| formula | space group | system | theory | result | measured |
|---|---|---|---|---|---|
| MgCu2I4 | I-42m | - | HSE | density 4.648 g/cm³; mean distance to the nearest neighbour 2.663 Å; lattice constant a 6.178 Å; lattice constant c 12.34 Å; mean distance from the Mg site to its 4 nearest neighbours 2.743 Å | - |
| MoRu5Si4 | P4/mmm | - | r²SCAN | density 9.273 g/cm³; mean distance to the nearest neighbour 2.501 Å; lattice constant a 2.885 Å; lattice constant c 15.36 Å; mean distance from the Mo site to its 14 nearest neighbours 2.868 Å | - |
| F6PtSr | Fm-3m | biaxially strained by +3% in the (001) plane | HSE | density 3.822 g/cm³; mean distance to the nearest neighbour 1.997 Å; shortest distance from Sr to its first shell of neighbours 2.383 Å; longest distance from Sr to its first shell of neighbours 2.520 Å; strain normal to the (001) plane -0.502 % | - |
| Li4Zn3 | R-3m | started as R-3m | r²SCAN | density 3.581 g/cm³; mean distance to the nearest neighbour 2.620 Å; lattice constant a 4.302 Å; lattice constant c 19.44 Å; shortest distance from Zn to another atom 2.574 Å | - |
| Sc3FeIn | Pm-3m | - | GGA-PBEsol | density 4.719 g/cm³; mean distance to the nearest neighbour 2.575 Å; lattice constant a 4.755 Å; mean distance from the Sc site to its 2 nearest neighbours 2.378 Å | - |
| KLaHf2O6 | P4/mmm | - | r²SCAN | density 7.646 g/cm³; mean distance to the nearest neighbour 2.203 Å; lattice constant a 4.079 Å; lattice constant c 8.236 Å; mean distance from the Hf site to its 6 nearest neighbours 2.058 Å | - |
| Al6TiW | C2/m | - | GGA-PBEsol | density 5.402 g/cm³; mean distance to the nearest neighbour 2.680 Å; lattice constant a 9.218 Å; lattice constant b 3.776 Å; lattice constant c 7.626 Å; β of the conventional cell 114.3 ° | - |
| AgInSn | C2/m | - | GGA-PBEsol | density 7.847 g/cm³; mean distance to the nearest neighbour 2.817 Å; lattice constant a 7.852 Å; lattice constant b 4.520 Å; lattice constant c 8.531 Å; β of the conventional cell 107.3 ° | - |
| CrSb2O6 | P42/mnm | - | r²SCAN | density 6.214 g/cm³; mean distance to the nearest neighbour 2.023 Å; lattice constant a 4.701 Å; lattice constant c 9.467 Å; mean distance from the Cr site to its 6 nearest neighbours 2.018 Å | - |
| C2Pd2Pt | C2 | - | r²SCAN | density 11.45 g/cm³; mean distance to the nearest neighbour 2.040 Å; lattice constant a 9.917 Å; lattice constant b 5.651 Å; lattice constant c 5.187 Å; β of the conventional cell 120.4 ° | - |
| dichromium nitride | P4_2/mnm | - | r²SCAN | density 6.777 g/cm³; mean distance to the nearest neighbour 1.882 Å; lattice constant a 4.592 Å; lattice constant c 2.742 Å; shortest distance from Cr to another atom 1.882 Å | Cr2N (hexagonal, P-31m): density = 6.51 g/cm³ (theoretical density) |
| La2O6PbZn | R-3 | - | HSE | density 7.849 g/cm³; mean distance to the nearest neighbour 2.158 Å; lattice constant a 5.850 Å; lattice constant c 13.84 Å; mean distance from the Zn site to its 6 nearest neighbours 2.106 Å | - |
| Ba2GeSiSr2 | Imma | - | GGA-PBEsol | density 4.308 g/cm³; mean distance to the nearest neighbour 3.141 Å; lattice constant a 7.120 Å; lattice constant b 7.122 Å; lattice constant c 16.74 Å; mean distance from the Ba site to its 4 nearest neighbours 3.299 Å | - |
| Na2ScSbS4 | P2/m | - | GGA-PBEsol | density 3.362 g/cm³; mean distance to the nearest neighbour 2.682 Å; lattice constant a 6.712 Å; lattice constant b 3.822 Å; lattice constant c 6.917 Å; β of the conventional cell 108.4 ° | - |
| Ta2CuCS2 | P3m1 | - | r²SCAN | density 9.520 g/cm³; mean distance to the nearest neighbour 2.225 Å; lattice constant a 3.354 Å; lattice constant c 8.980 Å; mean distance from the Ta site to its first shell of neighbours 2.323 Å | - |
| Al2MgP2 | P6_3/mmc | - | r²SCAN | density 2.399 g/cm³; mean distance to the nearest neighbour 2.465 Å; lattice constant a 3.722 Å; lattice constant c 16.18 Å; mean distance from the Al site to its 4 nearest neighbours 2.447 Å | - |